PET-OMat-S (machine-learned potential) gives AgSr2LaSe4 (space group P2/m) a lowest optical phonon frequency at Γ (imaginary shown as negative) of -27.79 cm-1.